Simulation summary

- non-crystalline SiCN hydrogenated to 21 at.% H (cell formula Si₄₆N₃₂C₂₆H₂₈), reaction Si-H + H2 → Si-H + H2 of one molecule with one Si-H bond, at one 1.46 Å bond picked for a low product, with the attacked Si bonded to 1 H, 2 N and 1 C, and the leaving H to 1 Si: r²SCAN+rVV10 (remark: this method missed its lab check on reaction energies; the glass is a bond-switching model; this glass's gap and easiest reactions may be those of defects; an exchange, so it measures only a rearrangement of the glass) change in Gibbs free energy for reaction plus byproduct release to the gas at 1 bar per gaseous species and 25 °C 0.00 eV, change in Gibbs free energy for reaction plus byproduct release to the gas at 1 bar per gaseous species and 400 °C 0.00 eV, change in Gibbs free energy for reaction plus byproduct release to the gas at 1 bar per gaseous species and 900 °C 0.00 eV
- wurtzite ZnO (P63mc), Ag on Zn's site next to N on O's site, charge -1, C3v symmetry, local vibrational mode: the only one, 2-fold degenerate: r²SCAN (remark: its lab check passed, but had no case like this) change in harmonic vibrational frequency on ¹⁵N labelling of the ¹⁴N atom of the defect -17.5 1/cm
- diamond cubic Si (Fd-3m), B on Si's site next to Pt on Si's site, net spin 1 μB at charge 0 and 0 μB at charge -1: HISS (remark: this method missed its lab check) E(0/1-) - E_VBM 0.90 eV, E_CBM - E(0/1-) 0.52 eV
- WF₆ adsorbed on α-cristobalite SiO₂(101) with 4.9 NH₂ per nm², coverage 0.61 per nm², intact: HSE06-D3//r²SCAN+rVV10 (remark: not checked against measurements; the surface is metastable, as it has a lower form) adsorption energy, defined as E(adsorbate/surface) − E(surface) − E(free adsorbate) -0.90 eV
- CH3CC adsorbed on Al/Cu-terminated θ-CuAl2(101): rev-vdW-DF2 (remark: this method missed its lab check) ΔE_form (ref. CH₄(g) and H₂(g)) 3.88 eV
- gas-phase protolysis ScCp3 + N2H4 → Sc(NH2NH)Cp2 + CpH: ωB97X-D3(BJ) entropy of the singlet transition state for step 1 of 2 relative to the separated reactants at 298 K and 1 bar -161.5 J/(mol K), zero-point vibrational energy (ZPVE) of the transition state relative to the separated reactants for singlet step 1 of 2 0.1 kJ/mol
- In-Ga-Zn oxide (amorphous, 3:2:1 metal atomic ratio), O atom (bonded to 3 In and 1 Ga at 1.92 to 2.37 Å), defect-free, quenched sample 3: r²SCAN (remark: such values missed their lab check; a learned potential made the glass; the sign means little, as η is near 1) ¹⁷O quadrupole coupling C_Q (eQV_zz/h) -1.95 MHz, η (EFG) 0.92
- BN (F4̄3m, #216), Geᵢ defect, in the lowest form on its migration path: PBEsol (remark: a rival form or path lies close; not checked against measurements) lowest principal value of the elastic dipole tensor for q = +2, EF = E_VBM (positive = expansive) 39.4 eV, intermediate principal component of the defect elastic dipole in charge state +2, Fermi energy at the valence-band maximum, positive for a defect that expands the host 43.0 eV, largest elastic dipole eigenvalue at charge +2, Fermi energy at the valence-band maximum (positive if the lattice expands) 68.8 eV
- F-decorated O vacancy near the interface of amorphous Al₂O₃ on amorphous SiO₂, 2.6 Å into the amorphous Al2O3 from interface 1: HSE06 (remark: one site in one model; includes a wider rearrangement of the stack; not checked against measurements) binding energy of F relative to a free F atom (positive if bound), charge state -1 before and after binding 7.20 eV, binding energy with respect to atomic F (positive = exothermic binding) at EF = EC of amorphous Al₂O₃ 6.65 eV
- NbN (Fm3̄m, #225), in shear on (111) along [-1-12], other stresses relaxed: r²SCAN (remark: in r2SCAN the structure is unstable, or nearly so, even before it's strained) small-strain shear modulus 133 GPa
- HfZrO4 (Pc), Ta on Hf's site next to interstitial H, an ordered alloy, in its lowest form at each charge: r²SCAN (remark: not checked against measurements) Ω_rel at q = 0 -0.9 Å3, formation energy sensitivity to equibiaxial tensile strain in the (001) plane for the defect with charge 0, ∂E_form/∂ε 22 meV/%, strain coefficient of the formation energy for uniaxial stress along [100], tension positive, charge state q = 0 25 meV/%
- wurtzite AlN (P63mc), O on N's site next to Sc on Al's site, charge 0, spin 1/2, about C1 symmetry, nucleus: Al with 4 N at 1.87 to 1.91 Å, 3.0 Å from the atom with the most spin: HSE06 (remark: the isotropic part lacks core polarization) ²⁷Al principal hyperfine constant Aii (smallest in magnitude) 0.55 MHz, intermediate-magnitude principal value of the ²⁷Al hyperfine tensor -10.6 MHz, principal ²⁷Al hyperfine coupling of largest magnitude -10.7 MHz
- glassy HfOF₂, reaction HfI* + F* + SiI4(g) → HfI2* + SiFI3(g) at a top Hf atom (originally bonded to 6 F), 1.39 nm² cell: ωB97M-V//r²SCAN+rVV10 (remark: not checked against measurements; a state may be metastable; one site of one small amorphous model) energy change on ligand uptake -0.22 eV
- In₂O₃ in the amorphous phase, 12 O atoms (those within 4 Å of the defect) at an O vacancy holding two H (charge 0; as two H on metals; the missing O was bonded to 4 In; nearest metals In at 2.0 Å, In at 2.2 Å, In at 2.3 Å, In at 2.4 Å and In at 3.3 Å): r²SCAN (remark: not checked against measurements; a learned potential made the glass) average initial-state O 1s core-level binding energy shift relative to the same atoms in the defect-free structure 0.00 eV
- the aqueous cleavage of the Si-N bond of SiH(OH)2-NHSiH3 (a cluster model of silicon nitride) by water (helped by NH3), 3 further explicit waters, etchant at 1 mol/L, associative path: r²SCAN-D4/SMD//B3LYP-D4 (remark: this method missed its lab check; in ωB97M-V/SMD it lies below a neighboring minimum, so is no barrier from that side) ΔG‡ for Si-N bond cleavage via TS3 measured from the separated reactants at 25 °C 17.8 kJ/mol
- In-Ga-Zn oxide (amorphous, 1:4:1 metal atomic ratio), O atom (bonded to 2 Ga and 1 Zn; 3.21 Å from the defect) at interstitial H (charge +1; as a hydroxyl; nearest metals Ga at 2.3 Å, In at 2.8 Å, Ga at 3.0 Å, Zn at 3.1 Å and Ga at 3.2 Å): r²SCAN (remark: not checked against measurements; a learned potential made the glass; includes a lasting rearrangement of the glass; without the cell's charged background, about 0.2 eV higher per unit of positive charge; with the core hole its sign may differ) initial-state O 1s core-level binding energy shift relative to the O average in the defect-free film -0.38 eV, O 1s binding energy shift without final-state effects, relative to the same atom in the absence of the defect -0.22 eV